Crystal & Case & Functional & Remark & ¹⁷O QCC (C_Q) [MHz] & η (EFG) \\
\hline
InGaZnO₄ with an amorphous structure & O atom (bonded to 1 In and 2 Ga; 3.96 Å from the defect) at an O vacancy holding two H (charge +2; as one H on metal and a hydroxyl; the missing O was bonded to 3 In and 1 Zn; nearest metals In at 1.8 Å, Zn at 2.0 Å, In at 2.4 Å, In at 2.6 Å and Ga at 3.5 Å) & r2SCAN & such values missed their lab check; a learned potential made the glass; includes a lasting rearrangement of the glass & 3.75 & 0.46 \\